Compound & Theory & Remark & Result \\
\hline
orthorhombic Ba$_{2}$PdF$_{6}$(100) with a cubic NaBr(100) overlayer & r2SCAN+rVV10 with HSE06 band edges & - & valence band offset ΔE$_{v}$ (positive if lower in Ba$_{2}$PdF$_{6}$) 0.156 eV; conduction band offset ΔE$_{c}$ (positive if lower in Ba$_{2}$PdF$_{6}$) 1.47 eV \\
tetragonal InGaP$_{2}$(100) [zincblende (110)] with a cubic SrF$_{2}$(110) overlayer, lattice match 3 & r2SCAN+rVV10 with HSE06 band edges & - & valence band offset ΔE$_{v}$ (positive if lower in InGaP$_{2}$) -4.65 eV; conduction band offset ΔE$_{c}$ (positive if lower in InGaP$_{2}$) 2.64 eV \\
orthorhombic InVO$_{4}$(011) with a zircon-type CaCrO$_{4}$(110) overlayer & r2SCAN+rVV10 with HSE06 band edges & - & valence band offset ΔE$_{v}$ (positive if lower in InVO$_{4}$) 0.0388 eV; conduction band offset ΔE$_{c}$ (positive if lower in InVO$_{4}$) -1.05 eV \\
cubic CdTe(100) with a cubic CaSe(100) overlayer & r2SCAN+rVV10 with HSE06 band edges & - & valence band offset ΔE$_{v}$ (positive if lower in CdTe) -0.634 eV; conduction band offset ΔE$_{c}$ (positive if lower in CdTe) 0.921 eV \\
rhombohedral KErS$_{2}$(10$\bar{1}$4) with a cubic NaBr(100) overlayer & r2SCAN+rVV10 with HSE06 band edges & 4f levels left out & valence band offset ΔE$_{v}$ (positive if lower in KErS$_{2}$) -1.52 eV; conduction band offset ΔE$_{c}$ (positive if lower in KErS$_{2}$) 0.616 eV \\
zinc-blende ZnTe(110) with a SiO$_{2}$(100) (P4$_{1}$2$_{1}$2) overlayer & r2SCAN+rVV10 with HSE06 band edges & - & valence band offset ΔE$_{v}$ (positive if lower in ZnTe) -3.14 eV; conduction band offset ΔE$_{c}$ (positive if lower in ZnTe) 2.38 eV \\
monoclinic YNbO$_{4}$(22$\bar{1}$) with a scheelite CaWO$_{4}$(112) overlayer & r2SCAN+rVV10 with HSE06 band edges & - & valence band offset ΔE$_{v}$ (positive if lower in YNbO$_{4}$) -0.539 eV; conduction band offset ΔE$_{c}$ (positive if lower in YNbO$_{4}$) -0.142 eV \\
rhombohedral Ge$_{4}$As$_{2}$Te$_{7}$(0001) with a trigonal MgCl$_{2}$(0001) overlayer & r2SCAN+rVV10 with HSE06 band edges & - & valence band offset ΔE$_{v}$ (positive if lower in Ge$_{4}$As$_{2}$Te$_{7}$) -4.51 eV \\
cubic SrCl$_{2}$(111) with a cubic Na$_{2}$Se(111) overlayer & r2SCAN+rVV10 with HSE06 band edges & - & valence band offset ΔE$_{v}$ (positive if lower in SrCl$_{2}$) 2.27 eV; conduction band offset ΔE$_{c}$ (positive if lower in SrCl$_{2}$) -1.43 eV \\
tetragonal AgAuF$_{4}$(100) with a cubic RbF(100) overlayer & r2SCAN+rVV10 with HSE06 band edges & - & valence band offset ΔE$_{v}$ (positive if lower in AgAuF$_{4}$) -1.62 eV; conduction band offset ΔE$_{c}$ (positive if lower in AgAuF$_{4}$) 3.82 eV \\
hexagonal MoTe$_{2}$(0001) with a cubic MgSe$_{2}$(110) overlayer & r2SCAN+rVV10 with HSE06 band edges & - & valence band offset ΔE$_{v}$ (positive if lower in MoTe$_{2}$) -0.714 eV; conduction band offset ΔE$_{c}$ (positive if lower in MoTe$_{2}$) 0.743 eV \\
perovskite CaSnO$_{3}$(010) with a rhombohedral LaCuO$_{2}$(01$\bar{1}$2) overlayer & r2SCAN+rVV10 with HSE06 band edges & - & valence band offset ΔE$_{v}$ (positive if lower in CaSnO$_{3}$) 1.34 eV; conduction band offset ΔE$_{c}$ (positive if lower in CaSnO$_{3}$) 0.949 eV \\